Computed values

* TiS$_{2}$ [#87], neutral S antisite on the Ti site, supercell size: 36 atoms: HSE06 theoretical width of the largest electronic gap close to E$_{F}$ 1.203 eV, theoretical energy gap between occupied and unoccupied states 1.203 eV [lab value: undoped TiS2 (CdI2 type, P-3m1): band gap 0.3 eV (single crystal)]
* TaFePt2 [I4/mmm], neutral Fe vacancy, 36-atom cell: r2SCAN mean outward NN displacement Δr around the defect -0.019 Å, largest displacement of a host atom 0.062 Å
* PbZrO$_{3}$ [#14], P-on-O substitution (next to 3 Zr), 1/24 substitution: LDA total spin magnetic moment of the cell 1 μB, maximum spin magnetic moment on a single atom 0.395 μB
* Ta$_{2}$Co$_{2}$AlSb [#122], neutral Co vacancy, supercell size: 24 atoms: PBEsol theoretical width of the largest electronic gap close to E$_{F}$ 0.395 eV, theoretical energy gap between occupied and unoccupied states 0.000 eV
* full-Heusler ScPd$_{2}$Sn: optB88-vdW (remark: doubtful: it includes the strain energy of another functional's geometry) enthalpy of formation -0.8 eV per atom
* Pt$_{5}$Ag [#123], (110)-oriented surface, slab thickness = 5.9 Å: HSE06 theoretical electronic band gap 0.0 eV
* YPdBC [P4/nmm]: PBEsol density of states within about 0.4 eV of the Fermi energy 0.210 states/eV per atom
* MgPt$_{2}$In, film, in (100) orientation,, thickness ≈ 8 Å, indexed as {110} in the underlying tetragonal cell, Sn substituted for the outermost In: r2SCAN electron work function 4.2 eV
* ordered RhGe$_{0.75}$Si$_{0.25}$ [#6]: r2SCAN length of lattice vector a 5.639 Å, unit cell dimension b 3.242 Å, unit cell dimension c 6.441 Å
* ordered Rb$_{2}$S$_{0.5}$Se$_{0.5}$ [#123]: PBEsol theoretical smallest direct gap 1.889 eV
* Hf$_{3}$RhCo$_{2}$ [#123], neutral Co vacancy, supercell size: 24 atoms: PBEsol density of states within about 0.4 eV of the Fermi energy 0.908 states/eV per atom, near-E$_{F}$ spin polarization -1.64 %, total spin magnetic moment of the cell 2.553 μB, maximum spin magnetic moment on a single atom 0.830 μB
* Sr$_{2}$La$_{4}$Sn$_{3}$O$_{2}$ [#139], neutral Sr vacancy, vs. pure elements, 33 atoms/cell: PBEsol ΔE$_{f}$ 3.3 eV
* CaFeNiAs2 [I-4m2]: r2SCAN (remark: not the ground state) enthalpy of formation -0.6 eV per atom
* SrPdZnSn$_{2}$ [#129], (100)-oriented surface, slab thickness = 9.1 Å: OFR2 (remark: doubtful: it includes the strain energy of another functional's geometry) surface formation energy 0.9 J m⁻²
* LaPtBN [#129], (100)-oriented surface, slab thickness = 3.8 Å: PBEsol electron work function 3.0 eV
* Au4Ag7Sb [C2/m], neutral Ag interstitial, 36-atom cell: HSE06 density of states within about 0.4 eV of the Fermi energy 0.218 states/eV per atom